Calculations on intermetallic PtAu15 [P-6m2] with r2SCAN meta-GGA yield a number of electrons in occupied 5d states per Pt atom of 9.2, an occupied Pt 5d band centre relative to EF of -2.32 eV, a number of electrons in occupied 5d states per Au atom of 9.8 and an occupied Au 5d band centre relative to EF of -4.18 eV.
Calculations on the calcium zinc germanide CaZn2Ge2 [P4/nmm] with r2SCAN meta-GGA yield a (ρλ)_max (worst transport axis) of 132 ×10⁻¹⁶ Ω m².
Calculations on the copper iron aluminum oxide Cu2FeAlO4 [P-3m1] with r2SCAN+U shifted to the HSE06 gap yield a zero-frequency electronic refractive index of 2.41, an ε∞ of 5.80, an optical constant n at 589 nm of 2.99, a birefringence in the long-wavelength limit of 0.187, a birefringence (λ = 589 nm) of 0.633 and a direct absorption onset at α = 1 μm⁻¹ of 1.88 eV.
Calculations on intermetallic Ag2Zn2Ga [P4/mbm] with r2SCAN meta-GGA yield a C_abs/V of a small sphere in water (400–700 nm) of 7.8 μm²/μm³ and a C_abs/V of a small sphere in water (700–1350 nm) of 1.6 μm²/μm³.
Calculations on Ti2FeCoPt2Al2 [P-4m2] with r2SCAN meta-GGA yield an avg. Bader vol. (Ti) of 9.2 Å3, an avg. Bader vol. (Fe) of 14.7 Å3, an avg. Bader vol. (Co) of 14.8 Å3, an avg. Bader vol. (Pt) of 25.6 Å3 and an avg. Bader vol. (Al) of 6.3 Å3.
With r2SCAN+rVV10 shifted to the HSE06 gap, we obtain for the sodium copper neptunium telluride NaCuNpTe3 [Cmcm] a theoretical absorption threshold measured from the band-gap energy of 0.30 eV, a direct absorption onset at α = 10 μm⁻¹ of 1.61 eV, an absorption coefficient at 589 nm from direct transitions of 26 per μm and a η_max of an ideal 0.5 μm thick solar cell (direct transitions only) of 25.1 %.
Calculations on intermetallic Sc3Ni7Zn2 [R-3m] with r2SCAN meta-GGA yield a density of states at the Fermi energy of 0.52 per eV per atom.
With r2SCAN+rVV10, we obtain for KOsONCl5 [P2_1/m] an AFM–PM transition temperature TN of 7.9 K, a mean-field ordering temperature of 50 K, a Curie–Weiss temperature of -47 K, a width of the magnon spectrum of 27 meV and a fastest spin-wave speed of 25 km/s.
Calculations on K5AsS4Cl2 [Amm2] with r2SCAN+rVV10 yield a me*[010] of 0.90 m₀, an electron mass parallel to the c-axis of 2.0 m₀ and an electron effective mass along a of 8.6 m₀.
Calculations on CaNbSbO6 [P-31c] with r2SCAN shifted to the HSE06 gap yield a zero-frequency electronic refractive index of 1.96, an ε∞ of 3.86, an optical constant n at 589 nm of 2.01, a birefringence in the long-wavelength limit of 0.138, a birefringence (λ = 589 nm) of 0.152 and a constringence of 30.
Calculations on intermetallic AgIn2Sn [P-3m1] with r2SCAN meta-GGA yield a colour parameter L* of 92, an a* of 0.00, a CIELAB b* of 1 and a C* value in CIELAB color space of 1.
Calculations on the potassium lanthanum plutonium bromide KLaPuBr6 [P-31c] with r2SCAN+U yield a theoretical smallest direct gap of 0.68 eV and a theoretical band gap with SOC of 0.39 eV.
With r2SCAN meta-GGA, we obtain for intermetallic Sr2Pd [Pnma] a palladium electric field gradient (Vzz) of -4.33 ×10²¹ V/m², a Pd quadrupolar asymmetry parameter ηQ of 0.01, a modulus of the palladium nuclear quadrupole coupling e²Qq/h of 69.0 MHz and a position of the highest-frequency peak in the palladium NQR spectrum of 20.7 MHz.
Calculations on intermetallic Ta3Ru4Zn [Pmmm] with r2SCAN meta-GGA yield a number of electrons in occupied 5d states per Ta atom of 3.8, an occupied Ta 5d band centre relative to EF of -3.89 eV, a number of electrons in occupied 4d states per Ru atom of 7.4, an occupied Ru 4d band centre relative to EF of -3.51 eV, a number of electrons in occupied 3d states per Zn atom of 10 and an occupied Zn 3d band centre relative to EF of -7.50 eV.
Calculations on the rubidium dysprosium zirconium sulfide Rb3Dy3ZrS8 [R-3m] with r2SCAN+rVV10 shifted to the HSE06 gap (remark: 4f levels left out) yield a theoretical absorption threshold measured from the band-gap energy of 0.28 eV, a direct absorption onset at α = 10 μm⁻¹ of 3.53 eV, an absorption coefficient at 589 nm from direct transitions of 0.00 per μm and a η_max of an ideal 0.5 μm thick solar cell (direct transitions only) of 4.3 %.
Calculations on RbKPaCl6 [P-31c] with r2SCAN+rVV10 yield a rubidium electric field gradient (Vzz) of 2.13 ×10²¹ V/m², a Rb quadrupolar asymmetry parameter ηQ of 0.00, a modulus of the rubidium nuclear quadrupole coupling e²Qq/h of 6.86 MHz, a position of the highest-frequency peak in the rubidium NQR spectrum of 3.43 MHz, a potassium electric field gradient (Vzz) of 0.83 ×10²¹ V/m² and a K quadrupolar asymmetry parameter ηQ of 0.00.